With DFT (PBEsol), we obtain for Li2Ta3N5 [No. 12] (r2SCAN-relaxed structure, b < c < a) a product ρλ of resistivity and mean free path (constant mean free path, from the conductivity's mean over directions) of 21.8 ×10⁻¹⁶ Ω m².

With r²SCAN + spin-orbit coupling, we obtain for B2 AuZn [Pm-3m] (remark: not checked against measurements; the phonons aren't converged; the lattice has imaginary phonons at 295 K in one or more functionals) a product ρλ of resistivity and mean free path (constant mean free path) of 8.39 ×10⁻¹⁶ Ω m².

With HSE06 hybrid DFT, we obtain for AuCu3-type YSn3 [No. 221] (crystal structure from r2SCAN) a product ρλ of resistivity and mean free path (constant mean free path) of 9.12 ×10⁻¹⁶ Ω m².

Calculations on LuSn2 [Cmcm] (r2SCAN structure, axes c < a < b) with HSE06 hybrid DFT yield a product ρλ of resistivity and mean free path (constant mean free path, along a) of 16.1 ×10⁻¹⁶ Ω m², a product ρλ of resistivity and mean free path (constant mean free path, along b) of 19.1 ×10⁻¹⁶ Ω m², a product ρλ of resistivity and mean free path (constant mean free path, along c) of 11.6 ×10⁻¹⁶ Ω m² and a product ρλ of resistivity and mean free path (constant mean free path, from the conductivity's mean over directions) of 15.0 ×10⁻¹⁶ Ω m².

Calculations on Pt5SnP [No. 123] (crystal structure from r2SCAN) with DFT (PBEsol) (remark: the lattice has imaginary phonons at 295 K in one or more functionals) yield a product ρλ of resistivity and mean free path (constant mean free path, along a) of 20.1 ×10⁻¹⁶ Ω m², a product ρλ of resistivity and mean free path (constant mean free path, along c) of 13.8 ×10⁻¹⁶ Ω m² and a product ρλ of resistivity and mean free path (constant mean free path, from the conductivity's mean over directions) of 17.5 ×10⁻¹⁶ Ω m².

With DFT (PBEsol), we obtain for Laves phase CsBi2 [No. 227] (crystal structure from r2SCAN) (remark: without dispersion, so weakly bound layers or chains may lie too far apart) a product ρλ of resistivity and mean free path (constant mean free path) of 15.8 ×10⁻¹⁶ Ω m².

With HSE06 hybrid DFT, we obtain for YPd2Si2 [No. 139] (remark: not checked against measurements) a product ρλ of resistivity and mean free path (constant mean free path, along a) of 15.1 ×10⁻¹⁶ Ω m², a product ρλ of resistivity and mean free path (constant mean free path, along c) of 7.62 ×10⁻¹⁶ Ω m² and a product ρλ of resistivity and mean free path (constant mean free path, averaged over directions) of 11.4 ×10⁻¹⁶ Ω m².

With r²SCAN + spin-orbit coupling, we obtain for CaPtSn [No. 62] (r2SCAN cell and atomic positions, with c > a > b) a product ρλ of resistivity and mean free path (constant mean free path, along a) of 32.7 ×10⁻¹⁶ Ω m², a product ρλ of resistivity and mean free path (constant mean free path, along b) of 16.0 ×10⁻¹⁶ Ω m², a product ρλ of resistivity and mean free path (constant mean free path, along c) of 20.7 ×10⁻¹⁶ Ω m² and a product ρλ of resistivity and mean free path (constant mean free path, from the conductivity's mean over directions) of 21.2 ×10⁻¹⁶ Ω m².

Calculations on YTe3 [No. 63] (crystal structure from r2SCAN, cell edges a, c, b in order of increasing length) with LAK (remark: without dispersion, so weakly bound layers or chains may lie too far apart) yield a product ρλ of resistivity and mean free path (constant mean free path, along a) of 14.3 ×10⁻¹⁶ Ω m², a product ρλ of resistivity and mean free path (constant mean free path, along b) of 3480 ×10⁻¹⁶ Ω m², a product ρλ of resistivity and mean free path (constant mean free path, along c) of 14.2 ×10⁻¹⁶ Ω m² and a product ρλ of resistivity and mean free path (constant mean free path, from the conductivity's mean over directions) of 21.3 ×10⁻¹⁶ Ω m².

Calculations on Ba3Rh4Ge16 [No. 139] (crystal structure from r2SCAN) with HSE06 hybrid DFT yield a product ρλ of resistivity and mean free path (constant mean free path, along a) of 18.3 ×10⁻¹⁶ Ω m², a product ρλ of resistivity and mean free path (constant mean free path, along c) of 30.3 ×10⁻¹⁶ Ω m² and a product ρλ of resistivity and mean free path (constant mean free path, from the conductivity's mean over directions) of 21.1 ×10⁻¹⁶ Ω m².

Calculations on Li2Pd [No. 191] (crystal structure from r2SCAN) with r²SCAN + spin-orbit coupling (remark: the lattice has imaginary phonons at 295 K in one or more functionals) yield a product ρλ of resistivity and mean free path (constant mean free path, along a) of 20.4 ×10⁻¹⁶ Ω m², a product ρλ of resistivity and mean free path (constant mean free path, along c) of 7.31 ×10⁻¹⁶ Ω m² and a product ρλ of resistivity and mean free path (constant mean free path, from the conductivity's mean over directions) of 12.8 ×10⁻¹⁶ Ω m².

Calculations on B2 YRh (crystal structure from r2SCAN) with LAK yield a product ρλ of resistivity and mean free path (constant mean free path) of 14.7 ×10⁻¹⁶ Ω m².

Calculations on Sc3RhC4 [No. 12] (DFT-r2SCAN optimised structure, c0 < a0 < b0) with r2SCAN meta-GGA yield a product ρλ of resistivity and mean free path (constant mean free path, from the conductivity's mean over directions) of 40.7 ×10⁻¹⁶ Ω m².

With r2SCAN meta-GGA, we obtain for CsCl-type LiHg [Pm-3m] (r2SCAN structure) a product ρλ of resistivity and mean free path (constant mean free path) of 9.14 ×10⁻¹⁶ Ω m².

With r2SCAN meta-GGA, we obtain for CeCo4B4-type LuRh4B4 (crystal structure from r2SCAN) a product ρλ of resistivity and mean free path (constant mean free path, along a) of 13.1 ×10⁻¹⁶ Ω m², a product ρλ of resistivity and mean free path (constant mean free path, along c) of 15.1 ×10⁻¹⁶ Ω m² and a product ρλ of resistivity and mean free path (constant mean free path, from the conductivity's mean over directions) of 13.7 ×10⁻¹⁶ Ω m².

With HSE06 hybrid DFT, we obtain for TiNi2Cu [No. 59] (crystal structure from r2SCAN, cell edges a, c, b in order of increasing length) a product ρλ of resistivity and mean free path (constant mean free path, along a) of 9.59 ×10⁻¹⁶ Ω m², a product ρλ of resistivity and mean free path (constant mean free path, along b) of 9.57 ×10⁻¹⁶ Ω m², a product ρλ of resistivity and mean free path (constant mean free path, along c) of 23.4 ×10⁻¹⁶ Ω m² and a product ρλ of resistivity and mean free path (constant mean free path, from the conductivity's mean over directions) of 11.9 ×10⁻¹⁶ Ω m².